First-principles data

LAK on r²SCAN geometries gives an O atom (bonded to 1 Ga and 2 Zn; to 1 In, 1 Ga and 2 Zn without the defect; 2.49 Å from the defect) at an O vacancy (charge 0; the missing O was bonded to 1 In, 1 Ga and 2 Zn; nearest metals In at 1.5 Å, Zn at 2.2 Å, Zn at 2.3 Å, Ga at 2.7 Å and Zn at 3.5 Å) in amorphous mixed oxide of indium, gallium and zinc in the atomic proportions 1:1:2 (remark: such values missed their lab check; a learned potential made the glass) a quadrupole coupling C_Q of ¹⁷O of 4.56 MHz.

HSE06 on r²SCAN geometries gives an O atom (bonded to 2 In, 1 Ga and 1 Zn; 3.22 Å from the defect) at interstitial H (charge -1; as H on metal; nearest metals In at 1.9 Å, Zn at 1.9 Å, Zn at 3.0 Å, In at 3.1 Å and In at 3.3 Å) in amorphous mixed oxide of indium, gallium and zinc in the atomic proportions 5:1:6 (remark: such values missed their lab check; a learned potential made the glass; usually not the lowest form at this charge) a quadrupole coupling C_Q of ¹⁷O of -3.15 MHz.

r2SCAN gives an O atom (bonded to 1 In and 2 Ga; 3.85 Å from the defect) at interstitial H (charge +1; as a hydroxyl; nearest metals Zn at 2.5 Å, Zn at 2.7 Å, Ga at 2.8 Å, In at 2.8 Å and In at 2.9 Å) in amorphous mixed oxide of indium, gallium and zinc in the atomic proportions 2:2:1 (remark: such values missed their lab check; a learned potential made the glass) a quadrupole coupling C_Q of ¹⁷O of 5.13 MHz and a field-gradient asymmetry η of 0.26.

r²SCAN with semicore states predicts that an O atom (bonded to 1 Ga and 2 Zn at 1.79 to 1.94 Å) (the higher in coupling of 2 such) in amorphous mixed oxide of indium, gallium and zinc in the atomic proportions 3:1:1 (sample 4, generated by quenching, no defect introduced) (remark: such values missed their lab check; a learned potential made the glass; the sign means little, as η is near 1) has a quadrupole coupling C_Q of ¹⁷O of 4.88 MHz.

HSE06 on r²SCAN geometries predicts that an O atom (bonded to 1 Ga and 2 Zn; 3.77 Å from the defect) at interstitial H (charge +1; as a hydroxyl; nearest metals Ga at 2.5 Å, Zn at 2.5 Å, Zn at 2.6 Å, Zn at 2.7 Å and In at 2.8 Å) in amorphous mixed oxide of indium, gallium and zinc in the atomic proportions 1:1:4 (remark: such values missed their lab check; a learned potential made the glass) has a quadrupole coupling C_Q of ¹⁷O of 4.55 MHz.

HSE06 on r²SCAN geometries predicts that an O atom (bonded to 2 Ga and 1 Zn; 2.97 Å from the defect) at an O vacancy holding two H (charge +2; as one H on metal and a hydroxyl; the missing O was bonded to 2 In and 2 Ga; nearest metals Ga at 1.8 Å, In at 2.0 Å, Ga at 2.4 Å, In at 2.6 Å and In at 3.7 Å) in melt-quenched amorphous InGaZnO4 (quench rate 270 K/ps) (remark: such values missed their lab check; a learned potential made the glass) has a quadrupole coupling C_Q of ¹⁷O of 5.19 MHz.

HSE06 on r²SCAN geometries predicts that an O atom (bonded to 3 In and 1 Zn at 1.99 to 2.24 Å) in amorphous mixed oxide of indium, gallium and zinc in the atomic proportions 3:1:2 (sample 4, generated by quenching, no defect introduced) (remark: such values missed their lab check; a learned potential made the glass) has a quadrupole coupling C_Q of ¹⁷O of 2.82 MHz.

r2SCAN predicts that an O atom (neighbours Ga at 1.84 Å (which has 3 O), Ga at 1.89 Å (4 O), Zn at 2.01 Å (4 O); 1.87 Å from the defect) at an O vacancy holding one H (charge -1; as H on metal; the missing O was bonded to 3 Ga; nearest metals Ga at 1.4 Å, In at 2.1 Å, Zn at 2.4 Å, Ga at 3.3 Å and Ga at 3.4 Å) in amorphous mixed oxide of indium, gallium and zinc in the atomic proportions 1:3:2 (remark: such values missed their lab check; a learned potential made the glass; metals trap two of the electrons, and in HSE06 such forms are almost never as stable as charge +1; the sign means little, as η is near 1) has a quadrupole coupling C_Q of ¹⁷O of 4.27 MHz and a field-gradient asymmetry η of 0.93.

HSE06 on r²SCAN geometries predicts that an O atom (bonded to 3 In and 1 Zn; 3.97 Å from the defect) at an O vacancy holding one H (charge -1; as H on metal; the missing O was bonded to 3 In and 1 Ga; nearest metals Ga at 2.0 Å, In at 2.3 Å, In at 2.3 Å, In at 2.8 Å and Zn at 3.5 Å) in amorphous mixed oxide of indium, gallium and zinc in the atomic proportions 3:2:1 (remark: such values missed their lab check; a learned potential made the glass; it may ionize in a larger cell; metals trap two of the electrons, and in HSE06 such forms are almost never as stable as charge +1; includes a lasting rearrangement of the glass) has a quadrupole coupling C_Q of ¹⁷O of 3.56 MHz.

r²SCAN with semicore states gives an O atom (bonded to 1 In and 3 Zn at 1.99 to 2.11 Å) in a-InZnO (In:Zn = 1:3) (sample 2, generated by quenching, no defect introduced) (remark: such values missed their lab check; a learned potential made the glass) a quadrupole coupling C_Q of ¹⁷O of 1.54 MHz.

r²SCAN with semicore states predicts that an O atom (bonded to 4 In at 2.13 to 2.30 Å) in amorphous mixed oxide of indium, gallium and zinc in the atomic proportions 4:1:1 (sample 3, generated by quenching, no defect introduced) (remark: such values missed their lab check; a learned potential made the glass) has a quadrupole coupling C_Q of ¹⁷O of -2.43 MHz.

r2SCAN gives an O atom (bonded to 3 In and 1 Zn; 2.60 Å from the defect) at an O vacancy holding one H (charge -1; as H on metal; the missing O was bonded to 3 In and 1 Ga; nearest metals Ga at 1.6 Å, In at 2.2 Å, In at 2.4 Å, In at 2.5 Å and Ga at 3.4 Å) in amorphous In-Ga-Zn oxide (In:Ga:Zn = 2:1:2) (remark: such values missed their lab check; a learned potential made the glass; the structure isn't a minimum in HSE06; it may ionize in a larger cell; metals trap two of the electrons, and in HSE06 such forms are almost never as stable as charge +1) a quadrupole coupling C_Q of ¹⁷O of -1.61 MHz and a field-gradient asymmetry η of 0.37.

LAK on r²SCAN geometries gives an O atom (bonded to 4 Zn; 3.43 Å from the defect) (the lower in coupling of 2 such) at an O vacancy (charge +2; the missing O was bonded to 4 Zn; nearest metals Zn at 1.9 Å, Zn at 2.0 Å, Zn at 2.1 Å, Zn at 2.5 Å and Zn at 2.9 Å) in a-InZnO (In:Zn = 1:5) (remark: such values missed their lab check; a learned potential made the glass) a quadrupole coupling C_Q of ¹⁷O of -1.80 MHz.

HSE06 on r²SCAN geometries gives an O atom (bonded to 3 In and 1 Zn; 3.38 Å from the defect) at interstitial H (charge -1; as H on metal; nearest metals Zn at 1.7 Å, In at 1.8 Å, Zn at 3.0 Å, In at 3.2 Å and In at 3.3 Å) in a-InZnO (In:Zn = 2:1) (remark: such values missed their lab check; a learned potential made the glass; usually not the lowest form at this charge) a quadrupole coupling C_Q of ¹⁷O of 3.35 MHz.

HSE06 on r²SCAN geometries predicts that an O atom (bonded to 2 Ga and 2 Zn at 1.85 to 2.13 Å) in amorphous mixed oxide of indium, gallium and zinc in the atomic proportions 1:3:6 (sample 1, generated by quenching, no defect introduced) (remark: such values missed their lab check; a learned potential made the glass) has a quadrupole coupling C_Q of ¹⁷O of -3.79 MHz.

LAK on r²SCAN geometries gives an O atom (bonded to 2 Ga and 1 Zn; 2.96 Å from the defect) at an O vacancy holding one H (charge +1; as H on metal; the missing O was bonded to 3 Ga; nearest metals Ga at 1.9 Å, Ga at 2.3 Å, Ga at 2.3 Å, Zn at 2.5 Å and Ga at 3.4 Å) in amorphous mixed oxide of indium, gallium and zinc in the atomic proportions 1:2:1 (remark: such values missed their lab check; a learned potential made the glass) a quadrupole coupling C_Q of ¹⁷O of 2.31 MHz.

r2SCAN gives an O atom (bonded to 1 Ga and 2 Zn at 1.81 to 1.93 Å) in a-GaZnO (Ga:Zn = 1:1) (sample 1, generated by quenching, no defect introduced) (remark: such values missed their lab check; a learned potential made the glass) a quadrupole coupling C_Q of ¹⁷O of 4.80 MHz and a field-gradient asymmetry η of 0.20.

LAK on r²SCAN geometries predicts that an O atom (bonded to 4 In at 2.16 to 2.30 Å) in a-In2O3 (sample 2, generated by quenching, no defect introduced) (remark: such values missed their lab check; a learned potential made the glass) has a quadrupole coupling C_Q of ¹⁷O of -2.01 MHz.

r2SCAN gives an O atom (bonded to 3 In at 2.06 to 2.09 Å) in a-InGaO (In:Ga = 1:5) (sample 1, generated by quenching, no defect introduced) (remark: such values missed their lab check; a learned potential made the glass) a quadrupole coupling C_Q of ¹⁷O of 5.73 MHz and a field-gradient asymmetry η of 0.42.

r2SCAN gives an O atom (bonded to 1 In and 2 Ga; 3.22 Å from the defect) at interstitial H (charge +1; as a hydroxyl; nearest metals Ga at 2.3 Å, Zn at 2.5 Å, Ga at 2.5 Å, Ga at 2.5 Å and Zn at 2.8 Å) in amorphous mixed oxide of indium, gallium and zinc in the atomic proportions 1:4:1 (remark: such values missed their lab check; a learned potential made the glass; the sign means little, as η is near 1) a quadrupole coupling C_Q of ¹⁷O of 4.60 MHz and a field-gradient asymmetry η of 0.92.

LAK on r²SCAN geometries gives an O atom (bonded to 2 In and 1 Ga; 2.61 Å from the defect) at interstitial H (charge -1; as H on metal; nearest metals Ga at 1.6 Å, Ga at 2.0 Å, Zn at 2.6 Å, Zn at 3.1 Å and In at 3.3 Å) in amorphous mixed oxide of indium, gallium and zinc in the atomic proportions 2:1:3 (remark: such values missed their lab check; a learned potential made the glass; usually not the lowest form at this charge) a quadrupole coupling C_Q of ¹⁷O of 4.42 MHz.

HSE06 on r²SCAN geometries predicts that an O atom (bonded to 4 In at 2.17 to 2.59 Å) in amorphous mixed oxide of indium, gallium and zinc in the atomic proportions 10:1:1 (sample 2, generated by quenching, no defect introduced) (remark: such values missed their lab check; a learned potential made the glass) has a quadrupole coupling C_Q of ¹⁷O of 2.86 MHz.

r2SCAN gives an O atom (bonded to 3 In and 1 Ga; 3.16 Å from the defect) at an O vacancy holding one H (charge +1; as H on metal; the missing O was bonded to 1 In and 3 Ga; nearest metals Ga at 1.8 Å, In at 2.0 Å, Ga at 2.5 Å, Ga at 2.7 Å and Ga at 3.0 Å) in a-InGaO (In:Ga = 1:1) (remark: such values missed their lab check; a learned potential made the glass) a quadrupole coupling C_Q of ¹⁷O of 3.70 MHz and a field-gradient asymmetry η of 0.76.

HSE06 on r²SCAN geometries predicts that an O atom (bonded to 2 Ga and 1 Zn at 1.81 to 2.03 Å) in amorphous Ga-Zn oxide (Ga:Zn = 2:1) (defect-free, quenched sample 1) (remark: such values missed their lab check; a learned potential made the glass) has a quadrupole coupling C_Q of ¹⁷O of 4.25 MHz.